DFT results

Task: estimate the LAK on r²SCAN geometries result for an O atom (bonded to 1 Ga and 3 Zn; 3.15 Å from the defect) at an O vacancy (charge 0; the missing O was bonded to 3 In and 1 Zn; nearest metals In at 1.7 Å, Zn at 1.7 Å, In at 2.3 Å, In at 2.6 Å and Ga at 3.6 Å) in InGaZnO$_{4}$ (amorphous) (remark: such values missed their lab check; a learned potential made the glass).
Answer: ¹⁷O quadrupole coupling constant (C_Q) -2.84 MHz